Formula, System, Theory, Remark, "Binding energy of H relative to interstitial H at 6.9 Å into the amorphous InGaZn4O7, positive for bound, EF at the a-InGaZn4O7 VBM [eV]"
N on O's site with added H near the interface of amorphous Al2O3 on amorphous InGaZn4O7, 0.3 Å into the amorphous Al2O3 from interface 1, HSE06, one site in one model; includes a wider rearrangement of the stack; an unsure charge correction; not checked against measurements, -1.02